| Formula | Case | Method | Remark | lg of the uptake rate on TiSi₂(001) relative to that on SiO₂, at 150 °C | lg of the uptake rate on TiSi₂(001) relative to that on SiO₂, at 250 °C |
|---|---|---|---|---|---|
| adsorbate-free C54-TiSi₂(001) with respect to amorphous SiO₂ with 4.1 surface OH groups/nm² | initial uptake of HfCl4 after the inhibitor butylphosphonic acid (100 Pa; a full layer wherever it stays), 10 Pa precursor partial pressure | transition-state theory on optB88-vdW//r²SCAN+rVV10 (no better than guessing on published processes) | r2SCAN+rVV10 missed its lab check on sticking probabilities; first steps on ideal surfaces, not a film's selectivity; one patch of a glass that a learned potential made; the slab has a lower form; this approach missed its lab check on selectivity; uptake on SiO2 may be too high; uptake on TiSi2(001) may be too low | 0.0 | 0.0 |